First-principles data

Calculations on ordered Mn-for-Ga substitution (1 per 8 Ga sites) in gallium arsenide (GaAs) in F-43m (neutral Ga7MnAs8 cell of symmetry F-43m, in shear on (111) along [11-2], other stresses relaxed) with HSE06 on r2SCAN geometries (remark: not checked against measurements; a rough estimate, from a coarse k-mesh; earlier instabilities weren't tested) yield a theoretical shear strength estimated at the r2SCAN peak-stress strain of 5.78 GPa.
With HSE06, we obtain for a pair made of a Si substitutional on Ga and a N substitutional on P in zincblende gallium phosphide (in its lowest form at each charge) (remark: the pair may not be bound; not checked against measurements) a relaxation volume in charge state +1 with the Fermi level at the valence band maximum of -26.1 Å³, a relaxation volume for q = +1, EF at the CBM of -29.2 Å³, a biaxial strain coefficient of the formation energy ((001) plane, tensile strain positive) in charge state +1, Fermi energy at the valence-band maximum of 163 meV/%, a rate of change of the formation energy with uniaxial-stress tensile strain along [110], q = +1, Fermi energy at the valence band edge, lowest value over orientations of 73 meV/% and a maximum strain derivative of the defect formation energy over orientations, uniaxial tension along [110], charge state +1, Fermi level at the VBM of 86 meV/%.
With transition-state theory on PBEsol with r2SCAN+rVV10's prefactor, we obtain for a single Ti atom adsorbed at an A-type, square-microfaceted step of Ir(111) (remark: the same calculation in r2SCAN+rVV10 missed its lab check on barriers) an on-terrace surface-diffusion hopping rate per path at 25 °C of 280000 s⁻¹, an on-terrace surface-diffusion hopping rate per path at 100 °C of 7.6e+06 s⁻¹, an on-terrace surface-diffusion hopping rate per path at 250 °C of 3.2e+08 s⁻¹ and an on-terrace surface-diffusion hopping rate per path at 400 °C of 2.6e+09 s⁻¹.
With HSE06 ΔSCF on r2SCAN geometries, we obtain for a pair made of H in an interstitial position and a Sc substitutional on Hf in HZO (HfZrO4) in Pc (polar orthorhombic phase, Hf and Zr in alternate (001) planes, charge 0, atom: Sc with 7 O at 2.10 to 2.27 Å and 1 H at 2.37 Å, part of the defect) (remark: such values missed their lab check, which had only other elements) a Sc 2p core-level shift with respect to Sc_Hf in the -1 charge state of 0.19 eV.
With r²SCAN, we obtain for polar orthorhombic (Pca21) Hf0.5Zr0.5O2 ((011) film at -2% biaxial strain, one quasi-random Hf16Zr16O64 cell, lowest unconstrained path found for polarization reversal in 32 formula units) (remark: not checked against measurements; the path passes a structure below both polar states) a polarization reversal barrier of 23.2 meV per formula unit.
With rev-vdW-DF2, we obtain for H2(ad) + I(ad) → HI(ad) + H(ad) on tetragonal MoSi2(110) with Mo/Si termination (remark: this method missed its lab check) an Ea relative to separately adsorbed reactants of 1.33 eV.
With HSE06, we obtain for oxygen vacancy in amorphous In–Ga–Zn–O (In:Ga:Zn = 1:3:6) (mean over 12 sites with 1 Ga + 3 Zn around the O site) (remark: a learned potential made the glass; not checked against measurements; the RPA puts such levels lower in energy; some of its traps are shallow in r2SCAN, and may ionise in a larger cell) a charge-state transition level (2+/0) under the CBM of -0.03 eV and an EC − ε(+2/0) after any downhill hop in each charge state of -0.09 eV.
Calculations on antipolar orthorhombic Pbca HfO2 with a magnesium cation fraction of 6.25% and a compensating oxygen-vacancy concentration of 3.12% of O sites (clamped to the polar phase's (111) plane at 0% biaxial strain, in its own lowest orientation, one quasi-random Hf30Mg2O62 cell) with LDA (remark: not checked against measurements) yield a shortest pseudocubic lattice parameter of 4.966 angstrom, an intermediate pseudocubic lattice constant of 5.027 angstrom and a longest pseudocubic lattice parameter of 5.155 angstrom.